Computed values

rev-vdW-DF2 predicts that the band of the antisymmetric C-H stretch of CH3 bonded to O (the lower in wavenumber of 2 such; one mode per cell) at the reacting site after the step O-H* + O-Hf(OMe)3* → (O)2Hf(OMe)2* + MeOH (earlier: Hf(OMe)4 monomer binds at O-H and loses OMe as MeOH) on amorphous SiO2 with 4.1 OH per nm² (1.5 nm² cell) (remark: such values missed their lab check in r2SCAN+rVV10; one small patch, and a learned potential made the glass; the product may have lower forms) has a harmonic wavenumber of 2916 cm-1.